| Crystal | Symmetry | Case | Functional | Result |
|---|---|---|---|---|
| monoclinic In2 Se7 Y4 | P21/m | - | G0W0 from r²SCAN (with r²SCAN's spin-orbit coupling added) | theoretical lowest direct energy gap at the G0W0 level including spin–orbit interaction 1.69 eV; theoretical Eg,dir − Eg (G0W0+SOC) 0.10 eV |
| rhombohedral Ag2 Se1 Te2(10-1) | R-3m | - | r²SCAN+rVV10 | work function 4.96 eV |
| tetragonal Ba2GdTaO6 | - | - | DFT (r2SCAN) | theoretical VBM–CBM gap 3.89 eV |
| tetragonal Mo1 O6 Sc2 | P42/mnm | Cr-on-Sc substitution (Cr_Sc) | r²SCAN, against HSE06's band edges | donor transition level below the conduction band minimum 1.60 eV; deepest defect energy level (above the VBM or below the CBM, whichever is closer) 1.48 eV; acceptor ionization energy 2.65 eV |
| tetragonal Ca1 Cd2 Te4 Zn1 | I-4 | - | HSE06+D3 | volume per atom 34.0 A^3/atom |
| cubic Ba1 Ca1 Cs2 H6 | Fm-3m | - | DD-RSH-CAM with spin-orbit coupling | theoretical VBM–CBM gap 5.11 eV |
| rhombohedral Hg1 N3 Zr4 | R-3m | - | DFT (r2SCAN) | crystal density 8.64 g/cc; formation energy with respect to competing phases 14 meV atom⁻¹; atomisation energy per atom 6.23 eV atom⁻¹; density of states at the Fermi level 0.40 per eV per atom |
| Cs2TcO3F3 | R3m | - | DFT (r2SCAN) | hole self-trapping energy 1.34 eV; separation between the STH level and the top of the valence band 3.54 eV |